Hf6RuPb2 [P-62m] / PBEsol with the coupling to phonons / γ 29.77 mJ/(mol K²)